DFT results

With RPBE ΔSCF on r2SCAN+rVV10 geometries, we obtain for a surface Co atom (bonded to 9 Co, and to Hf of the adsorbate; 0.1 Å below the adsorbate-free surface's top heavy atom) beside the adsorbed product of the step HfCl4 → HfCl3* + Cl* on bare Co(0001) (coverage 1.19 per nm²) (remark: its lab check passed, but had no case like this; the product may have lower forms; about the mean of a spin-split line) a Co 2p3/2 binding energy shift relative to the substrate peak of 0.08 eV.